Computed values

Sr2Sn3O8 [C2/m, #12], (1 1 0) surface plane, 5.6 Å thick layer; r²SCAN; E_vac − E_CBM 3.00 eV
InGa2AlO6 [C2/c, #15], (0 1 0) surface plane, 9.0 Å thick layer; HSE06; E_vac − E_CBM 4.78 eV
ZrS2Br2, ultrathin sheet; HISS; E_vac − E_CBM 4.25 eV
SrTlO2Br [P21/m, #11], (0 0 1) surface plane, 16.4 Å thick layer; WC; E_vac − E_CBM 3.16 eV
AgSnCl3 [R-3], (0001) surface, 12.0 Å film; HSE12s; E_vac − E_CBM 3.41 eV
SnTeS4 [C2/m], sheet, 1 layer; HSE06+D3; E_vac − E_CBM 4.86 eV
Bi2O2Se [C2/c, #15], (1 0 0) surface plane, 16.5 Å thick layer; r2SCAN+D4; E_vac − E_CBM 2.88 eV
LiBaGaP2 [C2/m, #12], (0 0 1) surface plane, 8.3 Å thick layer; r²SCAN; E_vac − E_CBM 2.13 eV
RaPbTeO6 [P312, #149], (11-20) surface plane, 11.0 Å thick layer; GAM; E_vac − E_CBM 5.11 eV
geikielite (MgTiO3) [R-3], (10-11) surface, 4.2 Å film; HSE06; E_vac − E_CBM 1.22 eV
trigonal K2SiH6, (11-20) surface plane, 10.6 Å thick layer; LDA; E_vac − E_CBM 2.46 eV
LaYSc2O6 [Pmn21, #31], (1 1 0) surface plane, 9.3 Å thick layer; HISS+SOC; E_vac − E_CBM 1.14 eV